DFT results

1. trigonal Sc₃HfSn₂N₂ (P3m1): r2SCAN ρ_ab (phonon-limited, 300 K) 14.69 uOhm cm, phonon-induced electrical resistivity in the c direction at room temperature 86.80 uOhm cm, electron-phonon coupling strength λ 0.305, 300 K electron mean free path 8.862 nm
2. trigonal NiCu₂ (P3̄m1), +2.25% uniaxial strain along [11-20]: MEAM (force field) lowest zone-center optical phonon frequency (negative if imaginary) 101.5 1/cm
3. monoclinic Cu₂HgSnSTe₃ (Cm), at 3 GPa: r2SCAN lowest zone-center optical phonon frequency (negative if imaginary) 32.51 1/cm
4. tetragonal YTiInAl (P4mm), on the lattice of YScInAl: r2SCAN+D3(BJ)-ATM calculated band gap 0.00 eV